Calculated properties

HSE06 hybrid DFT gives In2Al6As6BiSb (space group Cm, no. 8) (+1.5% shear strain between [100] and [010]) a calculated smallest direct gap of 0.755 eV, an energy relative to the unstrained cell of 0.543 meV/atom and a shear stress of 0.445 GPa.